Calculated properties

- RuPt5Ge2Si (space group #6), +1% biaxial strain in the (100) plane: PBE a-axis lattice constant 6.324 Å, lattice constant b 3.793 Å, lattice constant c 6.532 Å, crystallographic density D_x 14.85 g/cm3, mean nearest-neighbour distance 2.441 Å, minimum distance from Si to its nearest neighbors 2.351 Å
- AlBN2 (space group Pmm2): r2SCAN+rVV10 a-axis lattice constant 2.754 Å, lattice constant b 6.252 Å, lattice constant c 4.990 Å, crystallographic density D_x 2.544 g/cm3, mean nearest-neighbour distance 1.534 Å